DFT results

DFT (PBEsol) run on HfZrSnSe6, two-dimensional (2D) nanosheet, under an in-plane biaxial strain of +3% finished: strain energy Es = 16.58 meV/atom, mean in-plane 2D stress (positive = tensile) = 2.058 N/m
r²SCAN+rVV10 run on TiNbVN3 in Imm2, +3% uniaxial strain along [100] (remark: doubtful) finished: strain energy Es = 7.459 meV/atom, σ (uniaxial, tension positive) = 9.292 GPa
rev-vdW-DF2 run on In2Al4N5Sb in P3m1, (0001) biaxial strain, ε∥ = +2%, ε⊥ = 0 (remark: doubtful) finished: strain energy Es = 10.70 meV/atom
DFT (LDA) run on indium fluoride in Pm-3m, under biaxial strain of -3.6% in the (001) plane finished: strain energy Es = 43.43 meV/atom, ⟨σ∥⟩ (tension positive) = -12.35 GPa